Task: estimate the r²SCAN result for a neutral O vacancy (site 4 of 8) in NbWTi2O8 [Pm] (24-atom cell, from the pure elements).
Answer: energy of formation 5.7 eV

Q: What does r²SCAN+rVV10 give for a neutral Ta vacancy (next to 6 Si, 2 Ta and 4 W) in Ta2WTiSi4 [Pmm2] (32-atom cell, from the pure elements) (remark: doubtful: it includes the strain energy of another functional's geometry)?
A: The energy of formation is 2.3 eV.

Task: estimate the PET-OMat-S (machine-learned potential) result for neutral antisite Pd on the Se sublattice (PdSe) in PdSeS [P2_1/c, #14] (pure-element reservoirs, 24-atom supercell) (remark: doubtful: it includes the strain energy of another functional's geometry).
Answer: energy of formation 1.3 eV

Task: estimate the SevenNet-l3i5 (machine-learned potential) result for a neutral O vacancy (next to 4 Al) in Al4SnO8 [C2/m] (39-atom cell, from the pure elements).
Answer: energy of formation 7.2 eV

Q: What does PBEsol give for a neutral missing Si atom (VSi) (site 1 of 3) in Ta2Si3C5 [R3m, #160] (pure-element reservoirs, 40-atom supercell)?
A: The energy of formation is 4.6 eV.

Task: estimate the r²SCAN result for a neutral In interstitial in InGa3Sb4 [P-4m2] (32-atom cell, from the pure elements).
Answer: energy of formation 2.0 eV

Task: estimate the PBEsol result for a neutral missing Ti atom (VTi) in ZrTiCN [P4/mmm, #123] (pure-element reservoirs, 32-atom supercell).
Answer: energy of formation 4.8 eV

Task: estimate the PET-OMat-S (machine-learned potential) result for neutral antisite Ge on the Si sublattice (GeSi) in ordered Ge0.5Si0.5O2 [P2_1/c, #14] (pure-element reservoirs, 36-atom supercell).
Answer: energy of formation 3.1 eV

Task: estimate the WC result for a neutral Zn-on-V antisite in VZn3 [Pm-3m] (32-atom cell, V-rich) (remark: doubtful: it includes the strain energy of another functional's geometry).
Answer: energy of formation 1.3 eV

Q: What does PBE give for a neutral Ti vacancy in tetragonal BaTiO3 [P4mm] (30-atom cell, from the pure elements)?
A: The energy of formation is 13.8 eV.

Q: What does PBEsol give for neutral antisite Sr on the Ba sublattice (SrBa) in ZrSrBaGeO6 [F-43m, #216] (pure-element reservoirs, 40-atom supercell)?
A: The energy of formation is -0.2 eV.

Q: What does SCAN give for a neutral Ga interstitial in GaSc5N6 [Pm] (24-atom cell, from the pure elements) (remark: doubtful: it includes the strain energy of another functional's geometry)?
A: The energy of formation is 4.6 eV.